DFT results

crystal & symmetry & system & experimental value & functional & remark & result \\
\hline
MnS & Fm-3m & - & C11 143 GPa (NaCl structure), C12 74 GPa (NaCl structure) & DFT-r2SCAN & not the ground state & near-Fermi-level density of states (DOS, window half-width ≈ 0.2 eV) 0.100 states/eV per atom; spin polarisation near the Fermi level 25.70 %; arithmetic mean of the Voigt and Reuss shear moduli 42.54 GPa; Young's modulus (Voigt–Reuss–Hill average) 107.3 GPa; elastic modulus C11 129.4 GPa; elastic modulus C12 47.74 GPa \\
Hf2WSiC4 & P3m1 & external pressure of 4 GPa & - & DFT-r2SCAN & - & lattice parameter a 3.351 Å; lattice constant c 11.05 Å; D_calc 9.536 g cm⁻³; ⟨dNN⟩ 1.990 Å; minimum first-shell distance around Si 1.892 Å; longest Si–neighbour distance in the first coordination sphere 1.996 Å \\